Calculated properties

Formula, Symmetry, System, Functional, Remark, Result
Cu3Ir, "R-3m, rhombohedral", "(11-20) surface plane, 5.2 Å thick", HSE06, doubtful, density of states within about 0.2 eV of the Fermi energy 0.413 states/eV per atom
NiBaGe2, "R-3m, rhombohedral", "(11-20) surface plane, 8.1 Å thick", HSE06, -, density of states within about 0.2 eV of the Fermi energy 0.441 states/eV per atom
UCuGe, P-6m2, "(11-20) surface, 6.1 Å film", PBEsol, -, density of states within about 0.2 eV of the Fermi energy 2.423 states/eV per atom; electron spin polarization in an energy window around EF 77.63 %; maximum local spin moment 2.212 μ_B
CoLa4Te2, "I4/mmm, tetragonal", "(1 0 0) surface plane, 7.3 Å thick", PBEsol, -, density of states within about 0.2 eV of the Fermi energy 1.165 states/eV per atom
AlCo2YC, "Cmcm, orthorhombic", "(1 0 0) surface plane, 7.6 Å thick", HSE12s, -, density of states within about 0.2 eV of the Fermi energy 0.468 states/eV per atom
Co3Ti2Y, "P4/mmm, tetragonal", -, optB86b-vdW, -, density of states within about 0.2 eV of the Fermi energy 0.900 states/eV per atom
Pt5Ti, "Cmmm, orthorhombic", "(1 0 0) surface plane, 9.7 Å thick", PBEsol, -, density of states within about 0.2 eV of the Fermi energy 0.794 states/eV per atom
IrSi (iridium monosilicide), "P21/c, monoclinic", "(0 1 0) surface plane, 15.9 Å thick", PBEsol, -, density of states within about 0.2 eV of the Fermi energy 0.252 states/eV per atom
PtPdSb2, "P-3m1, trigonal", -, r²SCAN+SOC, -, density of states within about 0.2 eV of the Fermi energy 0.474 states/eV per atom; mean carrier speed at the Fermi energy 6.848 10⁵ m/s
Ti8N3O2, C2/m, "(110) surface, 10.1 Å film", PBEsol, -, density of states within about 0.2 eV of the Fermi energy 0.787 states/eV per atom
GaCu2RhSc4, "R-3m, rhombohedral", "(10-10) surface plane, 6.6 Å thick", PBEsol, -, density of states within about 0.2 eV of the Fermi energy 0.691 states/eV per atom
InPd2Zr, -, "slab model of the (110) surface, approximately 9 Å thick, with Mg on the outermost In sites", HSE06, -, density of states within about 0.2 eV of the Fermi energy 0.507 states/eV per atom
Pd6La2B, "R-3m, rhombohedral", "(0001) surface plane, 10.3 Å thick", PBEsol, -, density of states within about 0.2 eV of the Fermi energy 0.320 states/eV per atom
Rh3Mg2Si, "Cmmm, orthorhombic", "(0 1 0) surface plane, 6.3 Å thick", PBEsol, -, density of states within about 0.2 eV of the Fermi energy 0.464 states/eV per atom
PdIrSi2, "Pmc21, orthorhombic", "(1 1 0) surface plane, 9.0 Å thick", PBEsol, -, density of states within about 0.2 eV of the Fermi energy 0.405 states/eV per atom
Al4PtRh3, "P4/mmm, tetragonal", "(1 1 0) surface plane, 10.4 Å thick", PBEsol, -, density of states within about 0.2 eV of the Fermi energy 0.393 states/eV per atom